Computed values

ZrSn2Se6 (space group C2/m), using the ZrSn2S6 cell parameters | optB86b-vdW | density of states within about 0.2 eV of the Fermi level 0.190 states/eV per atom
HfNbFe (space group Imma), using the TaNbFe cell parameters | HISS | density of states within about 0.2 eV of the Fermi level 0.461 states/eV per atom